{"formula": "SrSnO3 crystallized in a perovskite lattice", "case": "(001) film at +3% biaxial strain, space group Pnma", "xc": "DFT (LDA)", "remark": "not checked against measurements", "calculated band gap [eV]": 1.93}